{"compound": "2H-gallium antimonide", "expt.": "GaSb (F-43m): density = 5.6 g/cm³ (solid at its melting point)", "method": "PBE", "lattice constant a [angstrom]": 4.377, "c [angstrom]": 7.215, "mass density [g/cm^3]": 5.313, "⟨dNN⟩ [angstrom]": 2.686}
{"compound": "ZrNbN2", "space_group": "P4/mmm", "method": "MACE-MPA-0 (machine-learned potential)", "remark": "without LO-TO splitting", "highest optical phonon frequency at Γ [cm⁻¹]": 425}
{"compound": "bismuth sulfide (Bi2S3)", "system": "sheet, -1% equibiaxial in-plane strain", "method": "PBEsol", "wavenumber of the lowest-lying optical phonon at the Brillouin zone centre (negative if imaginary) [cm⁻¹]": 35.15}
{"compound": "PbSn3O4", "system": "sheet, ε = +2.4% along the shortest lattice translation, zero transverse strain", "method": "LDA", "remark": "doubtful", "electron affinity [eV]": 2.41}
{"compound": "Ag2CuSn", "space_group": "Pmm2", "system": "P = 5 GPa", "method": "PBE", "lattice constant a [angstrom]": 4.641, "b [angstrom]": 5.881, "c [angstrom]": 4.990, "mass density [g/cm^3]": 9.704, "⟨dNN⟩ [angstrom]": 2.834, "shortest Ag–neighbor distance in the first coordination shell [angstrom]": 2.816}
{"compound": "Y2GeSiO7", "space_group": "Cm", "method": "SevenNet-l3i5 (machine-learned potential)", "wavenumber of the lowest-lying optical phonon at the Brillouin zone centre (negative if imaginary) [cm⁻¹]": 91.53}
{"compound": "Ba2PbSnO6", "space_group": "I4/m", "system": "at 6 GPa", "method": "AM05", "hole effective mass (harmonic mean over directions) [mₑ]": 1.354}
{"compound": "Li5BiO", "space_group": "F-43m", "method": "GW (G0W0 from PBE)", "computed minimum direct band gap [eV]": 0.595}
{"compound": "CaSnPbCl6", "space_group": "P312", "system": "-2.4% (0001) biaxial strain", "method": "PBEsol", "strain along the (0001) plane normal [%]": 3.928}
{"compound": "Ti2V2Si3Hf", "space_group": "Pmmm", "method": "r2SCAN", "ΔEf [eV/atom]": -0.40}
{"compound": "Ge5Si7", "space_group": "Cm", "method": "HSE06@PBE", "computed minimum direct band gap [eV]": 1.528}
{"compound": "GeBiSbTe4", "space_group": "C2/m", "method": "PET-OMat-S (machine-learned potential)", "shear modulus (VRH average) [GPa]": 10.17, "polycrystalline Young's modulus (Hill) [GPa]": 27.47, "Poisson's ratio from the Hill-averaged bulk and shear moduli": 0.351, "longitudinal sound velocity vl (polycrystalline) [km s⁻¹]": 2.526, "S-wave velocity of the polycrystalline material [km s⁻¹]": 1.211, "Debye temperature from elastic constants [K]": 128.7}
{"compound": "WTeMo2O12", "space_group": "P4", "method": "r2SCAN", "lattice constant a [angstrom]": 5.229, "c [angstrom]": 7.703, "mass density [g/cm^3]": 5.482, "⟨dNN⟩ [angstrom]": 1.849, "shortest Te–neighbor distance in the first coordination shell [angstrom]": 1.896, "first-shell Te bond distance (max.) [angstrom]": 1.958}
{"compound": "BaSrTi2O6", "space_group": "Fm-3m", "system": "-1% uniaxial strain along [110]", "method": "r2SCAN", "mass density [g/cm^3]": 5.612, "⟨dNN⟩ [angstrom]": 2.133, "shortest O–neighbor distance in the first coordination shell [angstrom]": 1.971, "first-shell O bond distance (max.) [angstrom]": 1.984, "average Poisson strain [%]": 0.231}
{"compound": "Pt8In2Te", "space_group": "P4/mmm", "system": "under biaxial strain of -4.5% in the (001) plane, other dimensions fixed", "method": "MACE-MPA-0 (machine-learned potential)", "E(ε) − E(0) [meV atom⁻¹]": 94.14, "average in-plane normal stress (+ tensile, − compressive) [GPa]": -22.25}
{"compound": "Si2N2O", "space_group": "Cmc21", "expt.": "formation enthalpy = -887.5 kJ/mol (sinoite, 298.15 K)", "method": "SevenNet-0 (machine-learned potential)", "ΔEf [eV/atom]": -1.69}
{"compound": "Tl3AsSe2S", "space_group": "Cm", "system": "uniaxial strain ε = -1.6% along [001]", "method": "PBE", "wavenumber of the lowest-lying optical phonon at the Brillouin zone centre (negative if imaginary) [cm⁻¹]": 22.21}
{"compound": "LaBi2FeO6", "space_group": "R3", "system": "P = 20 GPa", "method": "CHGNet 0.3.0 (machine-learned potential)", "cell volume per atom [Å^3/atom]": 12.9}
{"compound": "KLaHf2O6", "space_group": "Amm2", "method": "MACE-MPA-0 (machine-learned potential)", "wavenumber of the lowest-lying optical phonon at the Brillouin zone centre (negative if imaginary) [cm⁻¹]": -31.70}
{"compound": "double perovskite cesium sodium yttrium fluoride", "method": "r2SCAN", "computed energy band gap [eV]": 8.10}
{"compound": "Y2Ge2Te5", "space_group": "P3m1", "system": "P3m1 order with 36% unlike pairs", "method": "r²SCAN+rVV10", "remark": "doubtful: it includes the strain energy of another functional's geometry", "configurational energy relative to the ordered P-3m1 structure containing 29% unlike pairs [meV atom⁻¹]": 12.52}
{"compound": "ordered Mg0.5Hg0.5S", "space_group": "R3m", "system": "+3% (0001) biaxial strain", "method": "PBEsol", "cell volume per atom [Å^3/atom]": 24.7}
{"compound": "PbMnCl2I2", "system": "sheet, +4.8% equibiaxial in-plane strain", "method": "MACE-MPA-0 (machine-learned potential)", "E(ε) − E(0) [meV atom⁻¹]": 22.84, "average in-plane stress (tensile positive) [N/m]": 1.349}
{"compound": "Pb2SnTiO6", "space_group": "P4/mmm", "method": "PBEsol", "ΔEf [eV/atom]": -1.88}